Calculated properties

We ran rev-vdW-DF2//r2SCAN+rVV10 on the reaction Al(CH3)3(g) → Al(CH3)2* + CH3* (dissociative adsorption) at two bonded surface atoms (bare Ge and bare Ge) on Ge(110) surface with its remaining dangling bonds terminated by H (1.36 nm² cell) (remark: not checked against measurements) and found that its adsorption energy before reaction (negative if bound) is -0.58 eV and its E_rxn (product vs. separated reactants) is -1.52 eV.

We ran r2SCAN+rVV10 on rescaled rev-vdW-DF2 geometries on B in place of one Al atom in the top plane of the Al-terminated Al3Ta(110) surface (remark: the same calculation in rev-vdW-DF2 missed its lab check on pure metals) and found that its ΔE_sub (B from BH3(g) − 3/2 H2(g), Al to Al(s)) is 0.43 eV and its ΔE_seg (this site minus the equivalent site at 5.3 Å depth) is -0.92 eV.

When the gas-phase reaction HfCp2Cl2 + cyclo[CH2SiH2CH2SiH2] → Hf(CH2SiH2CH2SiH2Cl)Cp2Cl (second reactant: a molecular model of a carbosilane ring of two Si; surface modeled: a low-k organosilicate) is calculated with transition-state theory with Eckart tunneling on ωB97M-V//ωB97X-D3(BJ) (remark: not checked against measurements; another of the model's groups binds in the highest saddle, which may lie too low), the common logarithm of the limiting high-pressure reaction probability per collision at 100 °C is -29.1, the common logarithm of the limiting high-pressure reaction probability per collision at 200 °C is -24.3, the common logarithm of the limiting high-pressure reaction probability per collision at 300 °C is -21.2 and the common logarithm of the limiting high-pressure reaction probability per collision at 400 °C is -19.1.

When a surface Hf atom (bonded to 6 O; 2.1 Å below the surface's top heavy atom) of bare a-HfO2 surface is calculated with HSE06 ΔSCF on r2SCAN+rVV10 geometries (remark: its lab check passed, but had no case like this; one small patch, and a learned potential made the glass; less sure for a transition metal in a compound), the Hf 4f7/2 chemical shift referenced to the substrate's own Hf 4f7/2 line is 0.39 eV.

When the surface reaction CH3C(O)NCH(ads) + O(ads) → CH3C(O)NC(ads) + OH(ads) on Cu(111) is calculated with rev-vdW-DF2 (remark: this method missed its lab check), the activation energy relative to the separately adsorbed reactants is 0.74 eV.

When the gas-phase reaction Sn(tBu)4 → Sn(tBu)3 + tBu is calculated with PBE0-D3(BJ), the bond dissociation enthalpy, ΔH_298 is 223.5 kJ/mol and the reaction entropy change at 298 K, 1 bar is 236 J/(mol K).

When gaseous AlMe2I (name: iododimethylaluminium) is calculated with CCSD(T)//ωB97X-D3(BJ) (remark: not checked against measurements), the adiabatic electron affinity (EA_a) is 0.61 eV and the first VDE of the corresponding monoanion is 1.52 eV.

We ran rev-vdW-DF2 on an ordered monolayer of the thiol C6H6S (R-SH → RS* + ½ H2, R = phenyl) on clean Ag(111) (4.63 molecules per nm², 2 per cell) (remark: not checked against measurements; without the metal adatoms that real thiolates bind) and found that its monolayer formation energy per molecule from the uncoated substrate and the vapor (negative values favorable) is -0.99 eV and its energy change per unit area on reaction of the gas with the uncoated surface (negative if energy is released) is -4.6 eV/nm².